First-principles data

Calculations on the reaction phenol → OPh* + H* (by O-H scission, opening one of the surface's Si-O bonds) on methylated amorphous SiO2 with 2.8 × 10¹⁴ Si-CH3/cm² and 1.4 × 10¹⁴ OH/cm² (SiOCH model) (10 Pa gas pressure, 1.45 nm² cell) with transition-state theory on ωB97M-V//r2SCAN+rVV10 (remark: r2SCAN+rVV10 missed its lab check on sticking probabilities; one patch of a glass that a learned potential made; the slab may have a lower form) yield a Arrhenius activation energy of the reaction from the adsorbed state (250 °C) of 1.13 eV, a log10 of the rate constant of the reaction from the adsorbed state in s⁻¹ (250 °C) of 1.7, a log10 of the reverse rate constant in s⁻¹ (250 °C) of 1.5 and a log10 of the forward rate per site in s⁻¹, ignoring the reverse reaction (250 °C) of -4.0.

Calculations on the reaction F* + aniline → NHPh* + HF on amorphous HfO2 surface with 6.7 F atoms per nm² (10 Pa gas pressure, 1.19 nm² cell) with transition-state theory on ωB97M-V//r2SCAN+rVV10 (remark: r2SCAN+rVV10 missed its lab check on sticking probabilities; includes a rearrangement of the surface; one patch of a glass that a learned potential made; the slab has a lower form) yield a Arrhenius activation energy of the reaction from the adsorbed state (250 °C) of 1.93 eV and a log10 of the rate constant of the reaction from the adsorbed state in s⁻¹ (250 °C) of -6.0.

With transition-state theory on ωB97M-V//r2SCAN+rVV10, we obtain for the reaction OH* + HCOOH → O2CH* + H2O on amorphous Al2O3 surface bearing 7.2 OH groups per nm² (10 Pa gas pressure, 1.11 nm² cell) (remark: r2SCAN+rVV10 missed its lab check on sticking probabilities; includes a surface proton's move; one patch of a glass that a learned potential made; the slab has a lower form; with estimated vibrations) a Arrhenius activation energy of the reaction from the adsorbed state (250 °C) of 0.16 eV and a log10 of the rate constant of the reaction from the adsorbed state in s⁻¹ (250 °C) of 11.6.

Calculations on the reaction pyridine → C5H4N* + H* (by C-H scission, on the surface's metal atoms) on TiN(100) (clean surface) (10 Pa gas pressure, 1.16 nm² cell) with transition-state theory on r2SCAN+rVV10 (remark: this method missed its lab check on sticking probabilities; its electronic state is in doubt) yield a Arrhenius activation energy of the reaction from the adsorbed state (250 °C) of 1.22 eV, a log10 of the prefactor of the reaction from the adsorbed state in s⁻¹ (250 °C) of 14.2, a log10 of the rate constant of the reaction from the adsorbed state in s⁻¹ (250 °C) of 2.5, a log10 of the reverse rate constant in s⁻¹ (250 °C) of 6.9 and a log10 of the reaction probability per collision (250 °C) of -3.1.

With transition-state theory on r2SCAN+rVV10, we obtain for the reaction Si(nBu)(OH)3 → C4H11O3Si* + H* (by O-H scission; Si(nBu)(OH)3 = butyltrihydroxysilane) on clean molybdenum (110) surface (10 Pa gas pressure, 1.12 nm² cell) (remark: this method missed its lab check on sticking probabilities; with estimated vibrations) a Arrhenius activation energy of the reaction from the adsorbed state (250 °C) of 0.31 eV, a log10 of the prefactor of the reaction from the adsorbed state in s⁻¹ (250 °C) of 14.1, a log10 of the rate constant of the reaction from the adsorbed state in s⁻¹ (250 °C) of 11.2, a log10 of the reverse rate constant in s⁻¹ (250 °C) of -5.1 and a log10 of the reaction probability per collision (250 °C) of 0.0.

Calculations on the reaction O-H* + Ru(EtCp)(dmpd) → O-Ru(EtCp)* + Hdmpd (Ru(EtCp)(dmpd) = (2,4-dimethylpentadienyl)(ethylcyclopentadienyl)ruthenium) on amorphous Ta2O5 surface bearing 4.7 OH groups per nm² (10 Pa gas pressure, 1.27 nm² cell) with transition-state theory on r2SCAN+rVV10 (remark: this method missed its lab check on sticking probabilities; a lower path may exist; one patch of a glass that a learned potential made; the saddle may be that of another motion; the slab has a lower form; with estimated vibrations) yield a Arrhenius activation energy of the reaction from the adsorbed state (250 °C) of 0.70 eV, a log10 of the prefactor of the reaction from the adsorbed state in s⁻¹ (250 °C) of 12.9, a log10 of the rate constant of the reaction from the adsorbed state in s⁻¹ (250 °C) of 6.1, a log10 of the reverse rate constant in s⁻¹ (250 °C) of 10.5 and a log10 of the forward rate per site in s⁻¹, ignoring the reverse reaction (250 °C) of 4.0.

With transition-state theory on r2SCAN+rVV10, we obtain for the reaction CoCp(CO)2 → C7H4CoO2* + H* (by C-H scission; CoCp(CO)2 = dicarbonyl(cyclopentadienyl)cobalt) on Cu2O(100) with bridging OH at an areal density of 5.6/nm², standing in for copper's native oxide (10 Pa gas pressure, 1.43 nm² cell) (remark: this method missed its lab check on sticking probabilities; with estimated vibrations) a Arrhenius activation energy of the reaction from the adsorbed state (250 °C) of 1.21 eV, a log10 of the prefactor of the reaction from the adsorbed state in s⁻¹ (250 °C) of 12.4, a log10 of the rate constant of the reaction from the adsorbed state in s⁻¹ (250 °C) of 0.8, a log10 of the reverse rate constant in s⁻¹ (250 °C) of -1.5 and a log10 of the forward rate per site in s⁻¹, ignoring the reverse reaction (250 °C) of -5.5.

Calculations on the reaction Ru(EtCp)2 → C14H17Ru* + H* (by C-H scission; Ru(EtCp)2 = bis(ethylcyclopentadienyl)ruthenium) at a full inhibitor layer of butylphosphonic acid (bound by BuPO3H2 → PC4H10O3* + ½ H2; 5.4 per nm²) on clean tungsten (110) surface (10 Pa gas pressure, 1.48 nm² cell) with transition-state theory on rev-vdW-DF2//r2SCAN+rVV10 (remark: not checked against measurements; a structure isn't fully relaxed; from a constrained structure, not a true saddle; the inhibitors move aside, over an unknown barrier; with estimated vibrations) yield a Arrhenius activation energy of the reaction from the adsorbed state (250 °C) of 6.17 eV, a log10 of the rate constant of the reaction from the adsorbed state in s⁻¹ (250 °C) of -46.8 and a log10 of the reaction probability per collision (250 °C) of -61.4.

Calculations on the reaction N-H* + HfCp2Me2 → N-Hf(C5H5)2Me* + CH4 (HfCp2Me2 = bis(cyclopentadienyl)dimethylhafnium) on amorphous Si3N4 film surface with NH2 and NH site densities of 4.3 and 4.3 nm⁻², respectively (10 Pa gas pressure, 1.16 nm² cell) with transition-state theory on HSE06-D3(BJ)//r2SCAN+rVV10 (remark: r2SCAN+rVV10 missed its lab check on sticking probabilities; its edge-sharing tetrahedra may be unusually reactive; one patch of a glass that a learned potential made; the slab has a lower form) yield a Arrhenius activation energy of the reaction from the adsorbed state (250 °C) of 0.85 eV, a log10 of the rate constant of the reaction from the adsorbed state in s⁻¹ (250 °C) of 2.6, a log10 of the reverse rate constant in s⁻¹ (250 °C) of -9.3 and a log10 of the reaction probability per collision (250 °C) of -6.7.

Calculations on the reaction Hf(NMe2)4 → C8H23HfN4* + H* (by C-H scission; Hf(NMe2)4 = tetrakis(dimethylamido)hafnium) at a full inhibitor layer of benzenethiol (bound by PhSH → C6H5* + S* + ½ H2; 1.9 per nm²) on clean ruthenium (0001) surface (10 Pa gas pressure, 1.57 nm² cell) with transition-state theory on optB88-vdW//r2SCAN+rVV10 (remark: not checked against measurements; the inhibitors move aside, over an unknown barrier; with estimated vibrations) yield a Arrhenius activation energy of the reaction from the adsorbed state (250 °C) of 0.78 eV, a log10 of the rate constant of the reaction from the adsorbed state in s⁻¹ (250 °C) of 1.1, a log10 of the reverse rate constant in s⁻¹ (250 °C) of 6.9 and a log10 of the reaction probability per collision (250 °C) of -9.3.

Calculations on the reaction aniline → C6H6N* + H* (by C-H scission, on the surface's metal atoms) on bare tetragonal W2N(001), of the β-Mo2N type (10 Pa gas pressure, 1.46 nm² cell) with transition-state theory on rev-vdW-DF2//r2SCAN+rVV10 (remark: this method missed its lab check on sticking probabilities; its electronic state is in doubt; the slab has a lower form) yield a Arrhenius activation energy of the reaction from the adsorbed state (250 °C) of 0.49 eV, a log10 of the rate constant of the reaction from the adsorbed state in s⁻¹ (250 °C) of 7.7, a log10 of the reverse rate constant in s⁻¹ (250 °C) of 5.4 and a log10 of the reaction probability per collision (250 °C) of 0.0.

Calculations on the reaction O-H* + TiCl4 → O-TiCl3* + HCl on amorphous TiO2 surface bearing 4.1 OH groups per nm² (10 Pa gas pressure, 1.46 nm² cell) with transition-state theory on optB88-vdW//r2SCAN+rVV10 (remark: r2SCAN+rVV10 missed its lab check on sticking probabilities; a higher saddle may lie on the way; one patch of a glass that a learned potential made; the adsorbed molecule has a nearly broken bond) yield a Arrhenius activation energy of the reaction from the adsorbed state (250 °C) of 0.30 eV and a log10 of the rate constant of the reaction from the adsorbed state in s⁻¹ (250 °C) of 10.2.

Calculations on the reaction O-H* + Hf(NMe2)4 → O-Hf(NMe2)3* + HNMe2 (Hf(NMe2)4 = tetrakis(dimethylamido)hafnium) at a full inhibitor layer of (dimethylamino)trimethylsilane (bound by SiMe3(NMe2) + H* → SiC3H9* + C2H7N; 2.5 per nm²), less one molecule per cell, on Ru(0001) surface covered by disordered RuO2 with 3.8 OH/nm² (Ru native-oxide model) (10 Pa gas pressure, 1.57 nm² cell) with transition-state theory on r2SCAN+rVV10 (remark: not checked against measurements; from a constrained structure, not a true saddle; one patch of a glass that a learned potential made; the top may be a constrained point on the way into the layer; with estimated vibrations) yield a Arrhenius activation energy of the reaction from the adsorbed state (250 °C) of 0.81 eV, a log10 of the prefactor of the reaction from the adsorbed state in s⁻¹ (250 °C) of 12.1, a log10 of the rate constant of the reaction from the adsorbed state in s⁻¹ (250 °C) of 4.3, a log10 of the reverse rate constant in s⁻¹ (250 °C) of -10.5 and a log10 of the reaction probability per collision (250 °C) of -5.8.

Calculations on the reaction RuCp2 → C10H9Ru* + H* (by C-H scission; RuCp2 = bis(cyclopentadienyl)ruthenium) on clean copper (111) surface (10 Pa gas pressure, 0.88 nm² cell) with transition-state theory on r2SCAN+rVV10 (remark: this method missed its lab check on sticking probabilities) yield a Arrhenius activation energy of the reaction from the adsorbed state (250 °C) of 0.89 eV, a log10 of the prefactor of the reaction from the adsorbed state in s⁻¹ (250 °C) of 12.3, a log10 of the rate constant of the reaction from the adsorbed state in s⁻¹ (250 °C) of 3.7, a log10 of the reverse rate constant in s⁻¹ (250 °C) of 3.9 and a log10 of the reaction probability per collision (250 °C) of -5.3.

Calculations on the reaction Mo(CO)6 → Mo(CO)5* + CO on Si(100)-(2×1):OH,H (one pair per dimer, OH confined to one side of the dimer row) (10 Pa gas pressure, 1.18 nm² cell) with transition-state theory on optB88-vdW//r2SCAN+rVV10 (remark: r2SCAN+rVV10 missed its lab check on sticking probabilities) yield a Arrhenius activation energy of the reaction from the adsorbed state (250 °C) of 1.27 eV, a log10 of the rate constant of the reaction from the adsorbed state in s⁻¹ (250 °C) of 0.6, a log10 of the reverse rate constant in s⁻¹ (250 °C) of 8.5 and a log10 of the reaction probability per collision (250 °C) of -11.6.

Calculations on the reaction Ru(tmm)(CO)3 → Ru(tmm)(CO)2* + CO (Ru(tmm)(CO)3 = tricarbonyl(trimethylenemethane)ruthenium) at a full inhibitor layer of acetic acid (bound by AcOH + OH* → C2H3O2* + H2O; 3.4 per nm²) on amorphous WO3 with 4.1 OH per nm² (a model of tungsten's native oxide) (1.46 nm² cell, gas at 10 Pa) with transition-state theory on HSE06-D3(BJ)//r2SCAN+rVV10 (remark: not checked against measurements; from a constrained structure, not a true saddle; one patch of a glass that a learned potential made; with estimated vibrations) yield a Arrhenius activation energy of the reaction from the adsorbed state (250 °C) of 1.66 eV, a log10 of the rate constant of the reaction from the adsorbed state in s⁻¹ (250 °C) of -3.0, a log10 of the reverse rate constant in s⁻¹ (250 °C) of 8.8 and a log10 of the reaction probability per collision (250 °C) of -14.4.

With transition-state theory on r2SCAN+rVV10, we obtain for the reaction O-H* + MoO2Cl2 → O-MoO2Cl* + HCl at a full inhibitor layer of acetic acid (bound by AcOH + OH* → C2H3O2* + H2O; 4.5 per nm²), less one molecule per cell, on hydroxylated ZrO2(-111) in the monoclinic phase, with 4.5 bridging OH/nm² (10 Pa gas pressure, 1.33 nm² cell) (remark: not checked against measurements; with estimated vibrations) a Arrhenius activation energy of the reaction from the adsorbed state (400 °C) of 1.39 eV, a log10 of the prefactor of the reaction from the adsorbed state in s⁻¹ (400 °C) of 13.2, a log10 of the rate constant of the reaction from the adsorbed state in s⁻¹ (400 °C) of 2.8 and a log10 of the reaction probability per collision (400 °C) of -0.3.

Calculations on the reaction Ge-H* + SnCl4 → Ge-Cl* + SnHCl3 on H-capped germanium (100)-(2×1) surface, one H on each atom of the dimers (10 Pa gas pressure, 1.28 nm² cell) with transition-state theory on optB88-vdW//r2SCAN+rVV10 (remark: r2SCAN+rVV10 missed its lab check on sticking probabilities) yield a Arrhenius activation energy of the reaction from the adsorbed state (250 °C) of 0.68 eV, a log10 of the rate constant of the reaction from the adsorbed state in s⁻¹ (250 °C) of 5.8, a log10 of the reverse rate constant in s⁻¹ (250 °C) of 5.4 and a log10 of the reaction probability per collision (250 °C) of -6.1.